First-principles data

formula  space group  functional  density of states within about 0.4 eV of the Fermi level [states/eV per atom]
Hf3Ta2AlC2  Cm  r²SCAN  0.507